DFT results

| Crystal | Symmetry | Case | Theory | Remark | Result |
|---|---|---|---|---|---|
| PuSbTe | P4/nmm | (100) surface, 6.4 Å film | r²SCAN | doubtful: it includes the strain energy of another functional's geometry | surface energy 0.9 J/m² |
| ordered TiNiGe₀.₂₅Si₀.₇₅ | Pm | - | LDA | doubtful: the average over energy may be far from the value at the Fermi level itself, and can even change the other way | density of states within about 0.4 eV of the Fermi level 0.505 states/eV per atom |
| MgPb3Sn2Te6 | P-1 | Sb substituting for Te (next to 3 Pb and 3 Sn), 1 in 18 | GGA-PBEsol | - | substitution energy 0.9 eV |
| Al₇Ba₂Zn | P4̄m2 | - | r²SCAN+SOC | - | density of states within about 0.4 eV of the Fermi level 0.281 states/eV per atom |
| PbS₂Sn | P1̄ | neutral lead vacancy, relative to the pure elements, supercell of 32 atoms | SevenNet-0 (machine-learned potential) | - | formation energy 0.5 eV |
| Ni₃Rh₃Ta₂ | Pmmm | neutral tantalum vacancy, relative to the pure elements, supercell of 32 atoms | PET-OMat-S (machine-learned potential) | - | formation energy 3.5 eV |
| ordered Al₀.₅Ga₀.₅In₃N₃As | Cm | - | SCAN | doubtful: it includes the strain energy of another functional's geometry | formation energy -0.1 eV per atom |
| AgRh3Pt5 | Fmm2 | - | GGA-PBEsol | - | volume 15 Å³ per atom |
| Cu₈Mg₃Sr | P3m1 | nickel substitutional on copper (next to 6 Cu, 3 Mg and 3 Sr), substitution level 1/24 | HSE | - | density of states within about 0.4 eV of the Fermi level 0.269 states/eV per atom |
| P₂Pd₇Sc | I4/mmm | - | r²SCAN | - | density of states within about 0.4 eV of the Fermi level 0.357 states/eV per atom |
| Cu₂Sc₃Zn₃ | P6̄2m | aluminum substitutional on zinc, substitution level 1/9 | MACE-MPA-0 (machine-learned potential) | - | substitution energy -0.3 eV |
| A15 SnTa₃ | - | arsenic substitutional on tin, substitution level 1/8 | HSE | - | substitution energy -0.6 eV |